| Crystal | Method | Remark | Bond strength (BDE, 0 K) [eV] |
|---|---|---|---|
| gas-phase bond fission of SiClI yielding SiCl + I | ωB97M-V//ωB97X-D3(BJ) | not checked against measurements | 2.92 |